Simulation summary

m-hafnia, niobium–tin complex (Nb_Hf–Sn_Hf), charge -2, spin 1/2, about C1 symmetry, nucleus: Nb with 7 O at 1.95 to 2.28 Å, part of the defect and with the most spin; DD-PBE0 on HSE06 geometries (remark: transition-metal guests' couplings missed their lab check; the orbital term is left out, and may be large); axial part (A∥ − A_iso)/2 of the niobium-93 hyperfine tensor: -102 MHz
monoclinic zirconium dioxide, fluorine–niobium complex (F_O–Nb_Zr), charge +1, spin 1/2, on the O site with 3 Zr at a mean 2.09 Å, about C1 symmetry, nucleus: Nb with 6 O at 1.99 to 2.22 Å and 1 F at 2.23 Å, part of the defect and with the most spin; DD-PBE0 on HSE06 geometries (remark: transition-metal guests' couplings missed their lab check; the orbital term is left out, and may be large); axial part (A∥ − A_iso)/2 of the niobium-93 hyperfine tensor: -109 MHz